First-principles data

[r2SCAN on HSE06 geometries] baddeleyite-type HfO₂, In-N pair (In_Hf–N_O), charge +3, spin 1/2, on the O site with 3 Hf at a mean 2.08 Å, about C1 symmetry, nucleus: Hf with 6 O at 2.06 to 2.16 Å and 1 N at 2.43 Å, 2.43 Å from the atom with the most spin (remark: the isotropic part lacks core polarization): isotropic ¹⁷⁷Hf hyperfine coupling a = -9.40 MHz, axial ¹⁷⁷Hf hyperfine coupling b (A∥ = a + 2b) = -0.87 MHz